First-principles data

r2SCAN, from the optical spectrum predicts that MnIr5 [P2/m] has an intraband plasma energy ħω_p of 5.64 eV.